MoNi3 [P63/mmc] / LDA (VWN) (remark: doubtful: it includes the strain energy of another functional's geometry) / energy per atom referenced to the Pmmn structure 63.70 meV per atom